Relaxed structures from a DFT study of these cases:
- an O vacancy with added H near the interface of amorphous HfO2 on amorphous SiO2
- an O vacancy near the interface of amorphous HfO2 on amorphous SiO2

They can include metastable forms and reference structures, such as a clean host or a free molecule. Learned potentials proposed many of the starting structures, and made any amorphous part.

A periodic cell (HHf40O149Si35, charge +2, net moment 1 μB), relaxed in r2SCAN:
225
Lattice="11 0 0 0 11 0 0 0 24.3671" pbc="T T T"
O 7.009 3.681 0.086
Hf 8.014 7.368 0.117
Si 7.977 2.37 0.175
Hf 3.274 10.745 0.239
O 0.786 8.668 0.533
O 1.175 3.287 0.624
O 7.024 1.248 0.944
Hf 4.322 7.592 0.903
O 9.291 2.808 1.079
Hf 10.55 4.639 1.114
O 6.229 8.03 1.246
O 1.572 0.254 1.303
Hf 10.78 10.301 1.288
O 9.029 8.707 1.409
O 8.7 5.816 1.453
Hf 7.249 10.086 1.48
O 3.949 0.876 1.894
O 3.388 9.262 1.897
O 9.043 0.137 1.991
Hf 2.21 2.086 2.081
O 0.621 5.865 2.313
O 4.139 3.366 2.521
O 3.416 6.696 2.487
Hf 5.639 1.954 2.683
O 5.815 10.798 2.936
O 0.195 1.543 2.982
O 7.364 3.006 2.977
O 0.2 9.125 2.993
Hf 9.229 1.885 3.09
O 9.793 4.13 3.233
Hf 7.865 4.971 3.151
Hf 1.64 7.654 3.228
O 7.542 9.164 3.318
Hf 9.325 8.301 3.431
Hf 3.72 10.45 3.507
O 1.614 3.514 3.573
O 5.944 5.5 3.604
Hf 3.972 5.072 3.656
O 2.52 0.977 3.932
Hf 0.332 5.036 4.295
O 8.323 6.658 4.286
O 8.175 0.601 4.374
O 10.91 7.126 4.435
O 2.764 8.756 4.493
O 5.354 1.713 4.631
O 2.177 5.986 4.642
Hf 6.663 10.136 4.851
Hf 1.068 1.888 4.983
O 9.979 2.313 5.197
O 4.672 10.222 5.255
O 3.877 3.912 5.355
O 7.599 4.427 5.412
O 9.255 9.078 5.361
O 6.147 8.21 5.455
Hf 6.555 6.25 5.642
O 4.486 6.321 5.573
O 0.274 0.113 5.691
O 1.283 3.865 5.806
O 10.19 5.273 6.021
Hf 9.188 0.344 6.1
Hf 4.134 8.4 6.13
Hf 4.455 2.217 6.337
Hf 9.855 7.308 6.25
Hf 9.016 3.624 6.532
O 2.419 1.64 6.605
Hf 2.84 5.233 6.601
O 7.265 10.681 6.718
O 8.05 6.771 7.036
O 0.491 8.072 7.135
O 8.384 1.839 7.182
Hf 0.859 10.102 7.281
O 2.802 9.701 7.352
O 3.232 7.037 7.512
O 5.935 2.896 7.596
O 4.801 0.64 7.657
O 9.85 10.393 7.805
O 0.096 3.082 7.874
O 5.102 8.778 7.926
O 3.432 3.664 7.954
O 1.279 5.528 7.956
O 5.831 5.766 8.084
Hf 6.773 0.992 8.263
Hf 1.82 2.29 8.469
O 8.854 4.257 8.454
O 1.028 0.474 8.776
Hf 1.677 7.424 8.799
Hf 7.798 6.036 8.937
Hf 4.087 10.264 8.951
Hf 10.842 4.665 9.194
O 9.819 6.524 9.181
Hf 5.124 4.013 9.253
Hf 4.91 7.339 9.338
H 3.347 1.356 9.57
O 0.434 8.957 9.587
O 6.138 10.443 9.582
O 8.435 1.131 9.659
O 3.178 8.47 9.682
O 6.949 7.595 9.8
Hf 10.113 10.796 9.785
O 3.816 5.763 9.934
O 5.923 2.182 10.075
O 1.393 3.526 10.22
O 6.903 4.603 10.169
O 1.06 6.233 10.442
Hf 8.017 2.915 10.59
O 9.08 9.277 10.681
O 9.865 3.73 10.848
Hf 10.401 7.658 10.885
O 3.987 3.627 11.016
Hf 7.07 9.353 11.013
O 10.808 0.936 11.167
O 5.12 8.368 11.24
O 3.907 10.642 11.185
Hf 4.275 1.699 11.478
Hf 2.596 5.071 11.475
O 8.935 6.64 11.836
Hf 0.292 2.651 11.894
O 7.326 10.923 12.148
Si 4.172 9.339 12.154
O 2.386 1.896 12.307
O 7.884 2.455 12.449
O 0.387 7.809 12.539
O 2.906 8.741 12.942
O 5.468 1.615 12.979
O 1.054 4.384 12.956
O 3.494 5.93 12.99
O 7.252 8.216 12.958
Si 7.044 1.206 13.079
Si 8.38 7.044 13.286
O 5.214 9.762 13.355
Si 1.866 1.454 13.83
O 0.344 1.955 13.763
O 1.985 10.884 13.968
O 7.701 5.846 14.114
Si 0.07 7.598 14.104
Si 6.154 8.692 14.134
O 9.669 4.188 14.234
O 9.461 7.785 14.242
Si 2.303 9.37 14.336
Si 0.263 4.581 14.434
Si 4.329 6.053 14.373
O 5.352 7.332 14.392
O 7.492 0.92 14.592
O 5.073 4.621 14.578
O 0.46 6.158 14.677
O 2.831 2.198 14.861
O 0.956 8.688 14.881
Si 8.409 4.768 15.114
O 7.045 9.401 15.277
O 3.401 9.296 15.512
O 7.233 3.804 15.706
O 3.473 6.296 15.741
O 0.719 3.882 15.809
Si 7.7 10.845 15.764
Si 5.617 3.909 15.944
O 4.972 2.446 16.244
O 9.253 10.883 16.241
Si 3.419 2.005 16.36
O 9.118 5.484 16.372
O 3.099 0.51 16.848
O 0.333 1.436 16.839
Si 3.378 9.94 17
O 6.891 0.275 17.082
Si 0.919 2.949 17.116
O 5.079 4.819 17.192
Si 4.201 6.197 17.2
O 2.525 2.928 17.349
Si 10.039 0.651 17.448
O 5.308 7.349 17.46
O 4.803 9.849 17.665
O 2.39 9.079 17.942
Si 8.935 5.727 17.954
O 9.176 1.801 18.231
O 7.611 6.541 18.223
Si 6.187 10.371 18.201
O 3.086 6.473 18.342
O 0.187 3.469 18.471
O 10.197 6.569 18.485
Si 6.438 7.516 18.608
O 7.017 9.03 18.575
O 10.398 10.569 18.602
O 8.735 4.335 18.735
Si 2.597 7.882 19.026
Si 9.708 3.103 19.053
O 5.962 0.26 19.511
O 1.207 7.625 19.741
Si 10.666 7.241 19.866
O 5.897 7.108 20.087
Si 9.892 10.206 20.101
O 3.64 8.377 20.184
O 9.858 8.599 20.243
O 8.424 10.788 20.434
Si 7.012 0.523 20.689
O 9.671 2.879 20.675
O 7.191 2.112 20.806
O 10.459 6.165 21.075
Si 4.708 7.556 21.088
O 10.921 10.898 21.159
Si 8.353 2.867 21.625
O 3.914 6.291 21.723
O 7.806 4.335 22.026
O 6.335 10.986 22.049
O 5.385 8.501 22.253
Si 0.413 0.333 22.618
O 0.965 1.876 22.642
Si 10.653 6.577 22.626
O 1.027 7.501 22.586
O 5.18 4.221 22.672
O 2.57 4.118 22.817
Si 3.86 5.145 22.88
O 8.539 2.055 23.044
Si 6.106 9.74 23.01
O 1.72 10.287 22.973
O 9.418 7.443 23.15
Si 6.667 4.624 23.15
Si 1.589 8.66 23.517
Si 1.938 2.819 23.551
O 6.744 6.157 23.583
O 10.776 5.333 23.678
O 7.476 9.346 23.802
O 10.408 10.997 23.813
O 3.178 8.611 23.857
O 3.047 1.81 24.187
O 3.922 5.914 24.3
O 5.231 10.271 24.299

A periodic cell (HHf40O149Si35, charge +2, net moment 1 μB), relaxed in r2SCAN:
225
Lattice="11 0 0 0 11 0 0 0 24.3671" pbc="T T T"
O 7.028 3.696 0.088
Hf 8.05 7.373 0.127
Si 7.994 2.385 0.184
Hf 3.326 10.767 0.223
O 1.205 3.291 0.56
O 0.837 8.722 0.611
Hf 4.354 7.61 0.889
O 7.032 1.268 0.953
O 9.307 2.816 1.088
Hf 10.614 4.628 1.138
O 6.263 8.034 1.245
O 1.652 0.278 1.302
O 9.038 8.715 1.424
Hf 10.833 10.404 1.375
O 8.732 5.824 1.455
Hf 7.256 10.078 1.479
O 4.008 0.905 1.863
O 3.447 9.29 1.888
O 9.024 0.14 2.004
Hf 2.263 2.133 2.029
O 0.648 5.908 2.3
O 4.184 3.392 2.511
O 3.443 6.713 2.464
Hf 5.669 1.964 2.67
O 0.167 1.445 2.936
O 5.822 10.798 2.949
O 7.377 3.036 2.976
O 0.203 9.163 3.032
Hf 9.228 1.89 3.089
Hf 7.91 4.989 3.139
O 9.816 4.149 3.241
Hf 1.622 7.656 3.176
O 7.537 9.168 3.328
O 1.546 3.508 3.384
Hf 9.331 8.326 3.429
Hf 3.733 10.478 3.499
Hf 4.013 5.106 3.634
O 5.982 5.533 3.586
O 2.567 1.041 3.9
Hf 0.389 5.013 4.323
O 8.335 6.681 4.304
O 8.159 0.612 4.381
O 10.919 7.13 4.429
O 2.781 8.754 4.462
O 5.391 1.701 4.632
O 2.203 5.992 4.6
Hf 1.103 1.989 4.916
Hf 6.652 10.148 4.853
O 9.972 2.321 5.171
O 3.906 3.888 5.32
O 4.653 10.244 5.288
O 7.598 4.432 5.436
O 6.121 8.218 5.439
O 9.244 9.117 5.37
O 4.502 6.287 5.555
Hf 6.568 6.258 5.61
O 0.29 0.175 5.663
O 1.281 3.864 5.816
O 10.171 5.3 6.029
Hf 9.206 0.365 6.076
Hf 4.106 8.357 6.085
Hf 9.84 7.316 6.227
Hf 4.442 2.219 6.284
Hf 9.039 3.629 6.524
Hf 2.769 5.16 6.545
O 2.417 1.619 6.554
O 7.223 10.704 6.741
O 8.033 6.797 7.045
O 0.461 8.12 7.133
O 8.382 1.843 7.172
Hf 0.912 10.159 7.219
O 2.826 9.644 7.339
O 3.157 7 7.445
O 5.913 2.834 7.606
O 4.649 0.693 7.821
O 9.924 10.462 7.799
O 3.421 3.646 7.934
O 5.1 8.687 7.931
O 10.98 3.006 7.97
O 1.247 5.483 7.989
O 5.819 5.731 8.11
Hf 6.807 0.984 8.289
Hf 1.748 2.343 8.367
O 8.832 4.248 8.467
Hf 1.632 7.393 8.746
O 1.19 0.459 8.787
Hf 7.793 6.015 8.92
Hf 4.09 10.099 8.961
H 3.78 1.358 9.132
Hf 5.117 3.974 9.246
Hf 10.814 4.651 9.219
O 9.806 6.512 9.212
Hf 4.914 7.254 9.356
O 6.156 10.39 9.545
O 0.429 8.951 9.627
O 8.428 1.118 9.651
O 3.15 8.374 9.678
Hf 10.167 10.732 9.78
O 3.822 5.694 9.938
O 6.934 7.535 9.852
O 5.927 2.14 10.111
O 1.409 3.497 10.208
O 6.894 4.564 10.168
O 1.054 6.217 10.463
Hf 8.043 2.906 10.584
O 9.077 9.259 10.676
O 9.878 3.718 10.878
Hf 10.417 7.635 10.915
O 3.974 3.56 10.999
Hf 7.077 9.335 10.999
O 10.812 0.913 11.144
O 5.095 8.393 11.213
O 3.888 10.657 11.152
Hf 4.358 1.682 11.538
Hf 2.577 5.037 11.464
Hf 0.32 2.616 11.877
O 8.96 6.641 11.897
Si 4.158 9.353 12.146
O 7.273 10.932 12.12
O 2.419 1.858 12.303
O 7.912 2.443 12.446
O 0.392 7.851 12.566
O 1.047 4.362 12.944
O 2.908 8.747 12.947
O 3.483 5.905 12.972
O 7.254 8.23 12.966
Si 7.077 1.205 13.087
O 5.5 1.657 13.059
Si 8.391 7.072 13.331
O 5.203 9.78 13.34
O 0.358 1.93 13.745
Si 1.882 1.439 13.827
O 1.993 10.871 13.996
Si 0.076 7.61 14.127
Si 6.135 8.701 14.125
O 9.653 4.184 14.226
O 7.709 5.887 14.176
O 5.326 7.34 14.348
O 9.471 7.826 14.28
Si 0.248 4.57 14.417
Si 4.318 6.048 14.355
Si 2.324 9.36 14.359
O 7.561 0.89 14.578
O 5.077 4.627 14.57
O 0.446 6.148 14.655
O 2.838 2.2 14.853
O 0.992 8.663 14.921
Si 8.416 4.769 15.134
O 7.017 9.397 15.282
O 3.435 9.299 15.526
O 7.231 3.808 15.711
O 3.468 6.301 15.724
O 0.712 3.864 15.785
Si 7.695 10.831 15.776
Si 5.614 3.922 15.944
O 4.964 2.464 16.251
O 9.232 10.846 16.299
Si 3.414 2.015 16.36
O 9.157 5.44 16.398
O 3.101 0.516 16.839
O 0.312 1.431 16.84
O 6.837 0.298 17.049
Si 3.377 9.948 17.015
Si 0.9 2.946 17.104
O 5.078 4.841 17.185
Si 4.205 6.221 17.182
O 2.506 2.928 17.343
O 5.318 7.375 17.415
Si 10.033 0.643 17.478
O 4.775 9.862 17.735
O 2.369 9.09 17.936
Si 8.94 5.721 17.971
O 9.163 1.799 18.247
O 7.617 6.557 18.174
Si 6.182 10.395 18.201
O 3.099 6.501 18.33
O 0.164 3.48 18.45
O 10.199 6.557 18.515
O 7.037 9.056 18.525
Si 6.451 7.543 18.565
O 10.421 10.584 18.641
O 8.715 4.339 18.768
Si 2.601 7.9 19.026
Si 9.697 3.106 19.061
O 5.989 0.282 19.513
O 1.219 7.627 19.751
Si 10.681 7.236 19.889
O 5.912 7.147 20.046
Si 9.901 10.2 20.131
O 3.649 8.4 20.176
O 9.864 8.591 20.255
O 8.43 10.78 20.447
Si 7.03 0.536 20.699
O 9.692 2.88 20.683
O 7.216 2.123 20.815
O 10.502 6.166 21.104
Si 4.729 7.578 21.066
O 10.913 10.878 21.207
Si 8.377 2.877 21.637
O 3.949 6.303 21.691
O 7.838 4.347 22.033
O 6.345 0.001 22.055
O 5.413 8.514 22.234
Si 0.431 0.342 22.648
O 0.999 1.878 22.603
O 1.045 7.52 22.645
O 5.211 4.24 22.661
Si 10.681 6.585 22.655
O 2.601 4.133 22.77
Si 3.888 5.164 22.855
Si 6.143 9.74 23.004
O 1.735 10.298 22.996
O 8.557 2.061 23.054
Si 6.694 4.641 23.153
O 9.441 7.458 23.151
Si 1.975 2.827 23.499
O 6.769 6.173 23.585
Si 1.604 8.686 23.572
O 10.794 5.342 23.704
O 7.514 9.347 23.79
O 10.453 0.046 23.876
O 3.204 8.633 23.859
O 3.092 1.827 24.138
O 3.939 5.936 24.273
O 5.282 10.259 24.308

A periodic cell (HHf40O149Si35, charge +3), relaxed in r2SCAN:
225
Lattice="11 0 0 0 11 0 0 0 24.3671" pbc="T T T"
O 6.958 3.457 0.09
Hf 8.069 7.345 0.105
Si 8.093 2.285 0.203
Hf 3.293 10.674 0.226
O 1.247 3.308 0.537
O 0.933 8.534 0.538
Hf 4.326 7.519 0.851
O 7.381 1.062 1.082
O 9.331 2.881 1.116
Hf 10.606 4.62 1.114
Hf 10.818 10.182 1.197
O 1.598 0.225 1.339
O 6.222 8.008 1.267
O 8.98 8.885 1.386
O 8.769 5.918 1.523
Hf 7.052 9.941 1.463
O 4.016 0.864 1.837
O 3.457 9.246 1.832
Hf 2.361 2.091 1.924
O 0.65 5.811 2.329
O 9.789 0.344 2.407
O 3.449 6.656 2.432
O 4.099 3.353 2.593
Hf 5.643 1.934 2.792
O 0.396 2.114 2.9
O 0.225 9.011 2.916
O 7.317 3.084 2.96
O 5.738 10.768 2.957
Hf 9.148 2.012 3.177
Hf 7.89 5.071 3.208
Hf 1.626 7.556 3.154
O 1.223 3.282 3.345
O 9.749 4.181 3.313
O 7.549 9.236 3.321
Hf 9.34 8.365 3.445
Hf 3.635 10.424 3.494
O 5.989 5.593 3.64
Hf 4.059 5.134 3.71
O 2.517 1.049 3.889
O 8.046 0.698 4.365
Hf 0.281 5.048 4.405
O 8.355 6.735 4.353
O 2.747 8.706 4.421
O 2.186 5.897 4.536
O 10.918 7.117 4.451
O 5.375 1.703 4.692
Hf 6.586 10.154 4.871
Hf 1.165 1.924 5.12
O 10.004 2.291 5.165
O 4.588 10.224 5.238
O 3.861 3.865 5.321
O 9.295 9.157 5.325
O 6.087 8.209 5.433
O 7.612 4.47 5.456
O 4.461 6.273 5.579
O 0.298 0.149 5.718
O 1.269 3.88 5.768
Hf 6.534 6.265 5.757
Hf 9.179 0.335 6.045
O 10.142 5.319 6.091
Hf 4.064 8.379 6.117
Hf 9.812 7.336 6.249
Hf 4.458 2.238 6.402
Hf 9.022 3.609 6.582
Hf 2.755 5.146 6.591
O 2.428 1.637 6.676
O 7.251 10.665 6.704
O 8.364 1.823 7.143
O 8.028 6.873 7.086
O 0.449 8.061 7.136
O 2.775 9.713 7.329
Hf 0.825 10.085 7.318
O 3.101 7.026 7.41
O 5.942 2.902 7.617
O 4.806 0.624 7.651
O 9.81 10.436 7.79
O 3.423 3.647 7.949
O 5.055 8.739 7.906
O 0.007 3.023 7.979
O 1.256 5.47 8.014
O 5.844 5.791 8.041
Hf 6.772 0.977 8.268
Hf 1.759 2.296 8.545
O 8.798 4.26 8.469
O 1.019 0.461 8.801
Hf 1.645 7.39 8.791
Hf 4.064 10.253 8.94
Hf 7.793 6.062 8.966
Hf 10.799 4.651 9.235
O 9.803 6.518 9.212
Hf 5.106 4.019 9.269
Hf 4.9 7.341 9.359
O 0.411 8.963 9.55
H 3.336 1.342 9.564
O 6.115 10.424 9.568
O 8.409 1.156 9.652
O 3.156 8.445 9.65
O 6.926 7.6 9.828
Hf 10.074 10.823 9.781
O 3.804 5.753 9.897
O 5.901 2.187 10.079
O 6.863 4.633 10.182
O 1.362 3.525 10.258
O 1.047 6.249 10.481
Hf 7.971 2.933 10.602
O 9.057 9.293 10.67
O 9.82 3.74 10.882
Hf 10.403 7.69 10.901
O 3.958 3.622 11.004
Hf 7.052 9.362 11.032
O 10.781 0.958 11.157
O 5.091 8.365 11.243
O 3.876 10.629 11.176
Hf 4.233 1.691 11.48
Hf 2.568 5.069 11.476
Hf 0.242 2.655 11.941
O 8.955 6.666 11.865
O 7.311 10.959 12.119
Si 4.155 9.341 12.164
O 2.354 1.892 12.313
O 7.838 2.487 12.461
O 0.365 7.919 12.556
O 5.429 1.614 12.976
O 1.06 4.381 12.959
O 3.488 5.94 12.959
O 7.255 8.235 12.963
O 2.915 8.734 12.982
Si 7.008 1.222 13.073
Si 8.391 7.074 13.312
O 5.222 9.777 13.337
Si 1.854 1.449 13.844
O 0.322 1.927 13.786
O 2.01 10.883 13.987
O 7.713 5.873 14.136
Si 0.066 7.652 14.119
Si 6.143 8.7 14.132
O 9.671 4.193 14.194
Si 4.319 6.059 14.344
O 9.458 7.828 14.274
Si 0.257 4.61 14.426
O 5.34 7.339 14.362
Si 2.327 9.375 14.377
O 5.064 4.63 14.549
O 7.471 0.921 14.574
O 0.449 6.188 14.637
O 2.809 2.217 14.864
O 0.978 8.697 14.928
Si 8.411 4.753 15.096
O 7.023 9.404 15.283
O 3.435 9.317 15.55
O 7.222 3.799 15.673
O 3.454 6.306 15.704
O 0.711 3.91 15.797
Si 7.659 10.86 15.759
Si 5.608 3.927 15.921
O 4.95 2.476 16.244
O 9.202 10.911 16.26
Si 3.4 2.03 16.364
O 9.15 5.408 16.371
O 0.297 1.466 16.836
O 3.087 0.532 16.852
O 6.799 0.305 17.038
Si 3.361 9.965 17.039
Si 0.895 2.977 17.105
O 5.09 4.862 17.16
Si 4.197 6.23 17.156
O 2.499 2.947 17.352
O 5.291 7.406 17.387
Si 10.013 0.673 17.451
O 4.735 9.887 17.811
Si 8.915 5.713 17.934
O 2.344 9.092 17.941
O 7.597 6.567 18.106
Si 6.168 10.411 18.205
O 9.157 1.811 18.264
O 3.093 6.494 18.311
O 0.153 3.511 18.45
O 10.174 6.556 18.471
Si 6.439 7.553 18.52
O 7.024 9.067 18.522
O 10.387 10.569 18.581
O 8.694 4.354 18.774
Si 2.576 7.884 19.006
Si 9.692 3.128 19.059
O 6.03 0.319 19.512
O 1.196 7.591 19.729
Si 10.653 7.22 19.846
O 5.904 7.131 20
Si 9.911 10.184 20.078
O 3.613 8.366 20.18
O 9.848 8.579 20.225
O 8.468 10.791 20.473
Si 7.062 0.537 20.705
O 9.715 2.9 20.685
O 7.242 2.119 20.893
Si 4.719 7.535 21.017
O 10.443 6.145 21.064
O 10.986 10.835 21.12
O 3.968 6.241 21.647
Si 8.436 2.857 21.675
O 6.353 10.966 22.041
O 7.889 4.31 22.14
O 5.405 8.458 22.204
O 1.075 7.439 22.547
Si 0.439 0.277 22.582
O 0.994 1.816 22.606
Si 10.688 6.538 22.607
O 2.618 4.057 22.7
O 5.228 4.191 22.66
Si 3.893 5.101 22.799
Si 6.121 9.694 22.956
O 1.741 10.23 22.987
O 8.68 2.018 23.077
Si 6.697 4.522 23.225
O 9.484 7.435 23.173
Si 1.967 2.793 23.469
Si 1.662 8.581 23.48
O 10.79 5.305 23.675
O 6.79 6.035 23.754
O 3.258 8.573 23.786
O 7.461 9.255 23.761
O 10.413 10.933 23.762
O 3.06 1.782 24.162
O 3.899 5.868 24.225
O 5.281 10.248 24.285

A periodic cell (HHf40O149Si35, charge +3), relaxed in r2SCAN:
225
Lattice="11 0 0 0 11 0 0 0 24.3671" pbc="T T T"
O 7.053 3.582 0.107
Hf 8.065 7.314 0.086
Si 8.079 2.308 0.152
Hf 3.28 10.683 0.203
O 0.815 8.582 0.449
O 1.23 3.246 0.56
O 7.132 1.162 0.916
Hf 4.379 7.51 0.872
O 9.394 2.764 1.046
Hf 10.654 4.646 1.115
O 6.287 7.999 1.245
Hf 10.84 10.185 1.22
O 1.612 0.189 1.38
O 8.774 5.722 1.35
O 9.079 8.627 1.427
Hf 7.346 10.005 1.481
O 3.955 0.836 1.873
O 3.398 9.159 1.867
O 9.18 0.106 1.984
Hf 2.255 2.125 2.028
O 0.662 5.917 2.336
O 4.263 3.297 2.446
Hf 5.75 1.891 2.49
O 3.509 6.6 2.479
O 5.814 10.664 2.825
O 7.472 2.948 2.902
O 0.344 1.626 3.035
Hf 7.923 4.918 3.03
O 0.303 9.042 2.955
Hf 9.342 1.877 3.05
O 9.876 4.144 3.232
Hf 1.746 7.58 3.213
O 1.789 3.603 3.42
O 7.675 9.217 3.369
Hf 3.753 10.399 3.412
O 5.988 5.421 3.518
Hf 9.44 8.287 3.49
Hf 3.994 4.932 3.667
O 8.329 6.639 4.125
O 2.806 1.101 4.152
O 8.282 0.6 4.335
O 5.678 1.586 4.446
Hf 0.424 5.046 4.37
O 10.993 7.115 4.545
O 2.872 8.749 4.474
O 2.277 5.972 4.642
Hf 6.688 10.246 4.782
Hf 1.113 2.066 4.968
O 10.011 2.38 5.222
O 6.068 8.297 5.316
O 4.648 10.406 5.26
O 3.965 3.662 5.385
O 7.587 4.447 5.43
Hf 6.635 6.322 5.43
O 9.378 9.034 5.422
O 0.301 0.197 5.585
O 4.591 6.193 5.606
Hf 4.211 1.645 5.771
O 1.334 3.9 5.864
Hf 9.252 0.415 6.071
O 10.189 5.32 6.08
Hf 4.154 8.409 6.125
Hf 9.947 7.344 6.397
Hf 9.017 3.695 6.528
Hf 2.91 5.116 6.621
O 2.289 1.578 6.689
O 7.387 10.6 6.669
O 8.002 6.795 6.989
O 8.254 1.911 7.09
O 0.593 8.248 7.188
O 2.922 9.86 7.23
Hf 0.984 10.316 7.204
O 4.98 0.936 7.502
O 3.271 7.063 7.505
O 9.994 10.578 7.808
O 5.12 8.906 7.9
O 1.32 5.569 7.979
O 0.022 3.064 8.067
O 3.505 3.781 8.127
Hf 6.913 0.832 8.255
O 5.755 5.826 8.28
Hf 1.823 2.396 8.523
O 8.762 4.302 8.49
Hf 1.676 7.466 8.789
O 1.225 0.48 8.864
Hf 4.017 10.372 8.928
H 4.348 1.84 8.97
Hf 7.77 6.142 8.954
O 9.832 6.638 9.05
Hf 10.844 4.734 9.197
O 6.205 2.577 9.274
Hf 4.889 7.477 9.325
Hf 5.043 4.3 9.512
O 8.475 1.104 9.636
O 3.634 1.498 9.553
O 3.148 8.64 9.596
O 6.035 10.557 9.634
O 6.923 7.755 9.731
O 0.442 8.989 9.7
Hf 10.212 10.807 9.817
O 3.758 5.952 10.117
O 1.39 3.6 10.328
O 6.902 4.801 10.334
Hf 8.026 3.045 10.365
O 1.009 6.28 10.456
O 9.07 9.331 10.685
O 9.834 3.879 10.836
Hf 10.397 7.691 10.903
Hf 7.059 9.41 11.042
O 10.841 1.051 11.144
O 3.997 3.698 11.2
O 5.052 8.449 11.242
O 3.765 10.69 11.264
Hf 2.51 5.17 11.591
Hf 3.947 1.719 11.692
O 8.848 6.685 11.735
Hf 0.139 2.768 11.952
O 7.346 10.966 12.148
O 7.835 2.516 12.23
Si 4.109 9.39 12.2
O 2.185 1.941 12.502
O 0.357 7.733 12.586
O 5.457 1.667 12.86
O 7.19 8.243 12.906
Si 7.048 1.307 12.983
O 0.99 4.431 13.027
O 2.848 8.812 13.012
O 3.38 6.044 13.108
Si 8.298 7.037 13.204
O 5.185 9.833 13.357
O 0.108 2.066 13.844
O 1.485 10.817 13.846
Si 1.554 1.394 13.965
O 7.597 5.835 14.003
Si 10.99 7.553 14.149
Si 6.144 8.769 14.117
O 9.377 7.741 14.188
O 9.585 4.239 14.286
Si 2.112 9.432 14.346
O 5.322 7.431 14.419
O 7.502 1.063 14.509
Si 0.181 4.58 14.51
Si 4.284 6.16 14.451
O 4.991 4.703 14.598
O 0.375 6.145 14.79
O 2.659 1.864 15.009
O 0.876 8.614 14.956
Si 8.291 4.838 15.096
O 7.095 9.508 15.178
O 3.204 9.623 15.501
O 7.158 3.821 15.66
Si 7.721 10.962 15.668
O 0.647 3.863 15.865
Si 5.549 3.915 15.918
O 3.521 6.418 15.867
O 4.907 2.44 16.114
O 9.275 10.951 16.145
O 8.877 5.667 16.35
Si 3.402 1.966 16.454
O 0.393 1.398 16.849
O 6.901 0.339 16.999
Si 3.416 9.993 17.061
O 3.257 0.578 17.239
Si 0.928 2.93 17.155
O 5.032 4.739 17.224
O 2.534 2.997 17.343
Si 4.318 6.203 17.282
Si 10.069 0.613 17.409
O 5.58 7.198 17.446
O 4.931 9.694 17.431
Si 8.969 5.714 17.961
O 2.495 9.095 18.023
Si 6.24 10.338 18.067
O 9.204 1.731 18.219
O 10.348 6.42 18.412
O 7.146 9.048 18.445
O 0.217 3.395 18.529
O 3.291 6.542 18.477
O 10.404 10.486 18.524
O 8.756 4.246 18.577
O 7.822 6.57 18.627
Si 6.586 7.542 18.662
Si 9.708 3.046 19.027
Si 2.671 7.91 19.119
O 5.968 0.166 19.415
O 1.248 7.583 19.721
Si 10.717 7.153 19.802
Si 9.904 10.114 20.026
O 5.917 7.282 20.111
O 9.874 8.505 20.141
O 3.612 8.426 20.355
O 8.443 10.712 20.374
Si 7.012 0.417 20.611
O 9.634 2.853 20.645
O 7.176 2.007 20.79
O 10.495 6.097 21.031
O 10.935 10.795 21.103
Si 4.727 7.557 21.153
Si 8.328 2.789 21.596
O 3.993 6.21 21.684
O 7.781 4.249 22.026
O 6.332 10.844 21.956
O 5.417 8.38 22.399
Si 0.44 0.264 22.549
O 1.07 7.455 22.502
O 0.988 1.809 22.569
Si 10.699 6.527 22.576
O 2.595 4.049 22.746
O 5.192 4.132 22.726
Si 3.879 5.079 22.849
O 1.761 10.235 22.932
O 8.58 1.985 23.012
Si 6.135 9.692 23.026
O 9.448 7.382 23.101
Si 6.681 4.54 23.183
Si 1.64 8.595 23.447
Si 1.961 2.752 23.476
O 6.764 6.067 23.643
O 10.864 5.321 23.668
O 3.215 8.558 23.835
O 7.524 9.323 23.809
O 10.462 10.943 23.773
O 3.051 1.735 24.141
O 3.898 5.862 24.263
O 5.244 10.279 24.275
